Calculated properties

ScIn2AlO6 in R3, no. 146 by GGA-PBEsol => formation energy from the elements -2.48 eV/atom
ordered Na0.25Rb0.75H in Pmmm, no. 47 by PET-OMat-S (machine-learned potential) => formation energy from the elements -0.14 eV/atom
CoPt2NiGe4 in Pm by DFT-LDA (remark: doubtful: it includes the strain energy of another functional's geometry) => formation energy from the elements -0.45 eV/atom
PbVO4 in I41/amd by r²SCAN (remark: doubtful: it includes the strain energy of another functional's geometry) => formation energy from the elements -1.90 eV/atom
LiLa4AgO8 in Cmmm, no. 65 by DFT-LDA => formation energy from the elements -3.00 eV/atom
Ga6N5P in P3m1, no. 156 by PBE+D3 (remark: doubtful: it includes the strain energy of another functional's geometry) => formation energy from the elements -0.39 eV/atom
Mg5HgS6 in P3m1, no. 156 by DFT-LDA => formation energy from the elements -1.24 eV/atom
BeSnAs2 in R3m, no. 160 by PET-MAD-S 1.6 (machine-learned potential) => formation energy from the elements -0.18 eV/atom
Ga4P2AsSb in P-42m, no. 111 by SevenNet-0 (machine-learned potential) => formation energy from the elements -0.31 eV/atom
CdSnTeSe in P-6m2 by vdW-DF-C09 => formation energy from the elements -0.18 eV/atom
rutile tungsten dioxide by GGA-PBEsol => formation energy from the elements -1.97 eV/atom; vs observed: WO2 (monoclinic, P21/c): formation enthalpy -589.5 kJ/mol (298 K)
BiVSe4 in P-6m2, no. 187 by GGA-PBE (remark: doubtful: it includes the strain energy of another functional's geometry) => formation energy from the elements -0.22 eV/atom
LiSr2LaTi4O12 in I4/mmm, no. 139 by AM05 (remark: doubtful: it includes the strain energy of another functional's geometry) => formation energy from the elements -3.20 eV/atom
MnFeCoPt in Pmm2, no. 25 by GGA-PBEsol => formation energy from the elements -0.09 eV/atom
AlN in P63/mmc by DFT-LDA => formation energy from the elements -1.19 eV/atom; vs observed: AlN (P63mc): formation enthalpy -1.66 eV/atom (298 K)
BiFeO3 in R3c by r²SCAN (remark: not the ground state; doubtful: it includes the strain energy of another functional's geometry) => formation energy from the elements -1.40 eV/atom
Ti2SiGe3 in P3m1 by GGA-PBE => formation energy from the elements 0.46 eV/atom
HfVTi2O8 in Cmm2, no. 35 by SCAN (remark: doubtful: it includes the strain energy of another functional's geometry) => formation energy from the elements -3.32 eV/atom
SnCSi in P3m1, no. 156 by PET-MAD-S 1.6 (machine-learned potential) => formation energy from the elements 0.48 eV/atom
NdCo10Si2 in P4/nmm by GGA-PBE => formation energy from the elements -0.24 eV/atom
WMoS4 in Pm by optB88-vdW => formation energy from the elements -1.06 eV/atom
Ti6PtPd in P4/mmm by r²SCAN (remark: doubtful: it includes the strain energy of another functional's geometry) => formation energy from the elements -0.38 eV/atom
Sn2HfTiO6 in I4mm by MACE-MPA-0 (machine-learned potential) => formation energy from the elements -2.54 eV/atom
SrPbSn2O6 in P4/mmm, no. 123 by GGA-PBE (remark: doubtful: it includes the strain energy of another functional's geometry) => formation energy from the elements -1.79 eV/atom
ordered CsBr0.5I0.5 in P4/mmm, no. 123 by PET-MAD-S 1.6+D3(BJ) (machine-learned potential) => formation energy from the elements -2.10 eV/atom
PtAgCu2 in R-3m by rSCAN (remark: doubtful: it includes the strain energy of another functional's geometry) => formation energy from the elements -0.02 eV/atom
ordered GeS0.5Se0.5 in R-3m, no. 166 by DFT-LDA => formation energy from the elements -0.27 eV/atom
stishovite (SiO2) in P42/mnm by PBEsol+D3(BJ) => formation energy from the elements -2.90 eV/atom; vs observed: formation enthalpy -874.4 kJ/mol (stishovite, 298 K)
ordered SnS1.5Se0.5 in P2/m, no. 10 by PET-OMAD-S+D3(BJ) (machine-learned potential) => formation energy from the elements -0.53 eV/atom
FeSi in C2/m by PET-OMat-S (machine-learned potential) => formation energy from the elements -0.33 eV/atom; vs observed: FeSi (P213): formation enthalpy -80.3 kJ/mol (298 K)
Bi2Te3, sheet by SevenNet-0+D3(BJ) (machine-learned potential) => formation energy from the elements -0.17 eV/atom
In2Fe2CSe in P4mm, no. 99 by GGA-PBEsol => formation energy from the elements 0.04 eV/atom